Calculated properties

According to HSE06, Ag replacing Ir in tetragonal Zr3Fe2Ir in P4/mmm (site fraction 1/4) has a DOS within ~0.4 eV of E_F of 0.531 states/eV per atom, a DOS spin polarization near E_F of -2.70 %, a total spin magnetic moment of the cell of 11.13 μ_B and a largest on-site spin moment of 2.821 μ_B.
At the AM05 level, NbRuCu4 in F-43m shows a DOS within ~0.4 eV of E_F of 0.612 states/eV per atom.
According to PBEsol, neutral N on the As site in monoclinic Ga3AlN3As in Cm (cell size N_atoms = 32) has a DOS within ~0.4 eV of E_F of 0.046 states/eV per atom.
According to PBEsol, Fe replacing Ni (site 1 of 5) in tetragonal TaNi14Ga in P4/mmm (site fraction 1/28) has a DOS within ~0.4 eV of E_F of 1.198 states/eV per atom, a DOS spin polarization near E_F of -34.94 %, a total spin magnetic moment of the cell of 11.34 μ_B and a largest on-site spin moment of 2.927 μ_B.
At the PBEsol level, triclinic LaRhZn11 in P-1 shows a DOS within ~0.4 eV of E_F of 0.367 states/eV per atom.
According to vdW-DF3-opt2, cubic Cu12Al3Ge in Im-3m has a DOS within ~0.4 eV of E_F of 0.291 states/eV per atom.
According to HSE06, Ni replacing Pt (next to 1 Al, 2 Ge, 4 Pt and 4 Sc) in orthorhombic Sc2Pt4AlGe in Amm2 (site fraction 1/12) has a DOS within ~0.4 eV of E_F of 0.219 states/eV per atom.
At the r²SCAN level, Ti replacing Co in CsCl-type CoAl (site fraction 1/16) (remark: doubtful) shows a DOS within ~0.4 eV of E_F of 0.392 states/eV per atom, a DOS spin polarization near E_F of 43.60 %, a total spin magnetic moment of the cell of 4.571 μ_B and a largest on-site spin moment of 0.821 μ_B.
According to GFN1-xTB (tight binding), the neutral Sn vacancy (site 1 of 2) in trigonal GeSi3C3Sn in P3m1 (cell size N_atoms = 48) has a DOS within ~0.4 eV of E_F of 0.218 states/eV per atom.
According to MVS, neutral P on the Cu site in tetragonal Zr4CuP in P4/mcc (cell size N_atoms = 24) has a DOS within ~0.4 eV of E_F of 0.751 states/eV per atom.
At the r²SCAN level, neutral C in an interstitial position in tetragonal CaLa4Se5 in I4/m (cell size N_atoms = 30) shows a DOS within ~0.4 eV of E_F of 0.417 states/eV per atom.
At the HSE06 level, Sn replacing Sb in tetragonal BaLaSb in I4/mmm (site fraction 1/10) shows a DOS within ~0.4 eV of E_F of 0.841 states/eV per atom.
According to HSE06, cubic Fe5Rh3 in Im-3m has a DOS within ~0.4 eV of E_F of 0.171 states/eV per atom, a DOS spin polarization near E_F of -14.94 % and a largest on-site spin moment of 3.495 μ_B.
At the WC level, tetragonal HfZrTa2Ge2 in I4mm shows a DOS within ~0.4 eV of E_F of 0.493 states/eV per atom.
According to rev-vdW-DF2, triclinic Hf3Ge in P1 has a DOS within ~0.4 eV of E_F of 0.868 states/eV per atom.
According to PBEsol, Mg6ZnIn2 in P-62m has a DOS within ~0.4 eV of E_F of 0.395 states/eV per atom.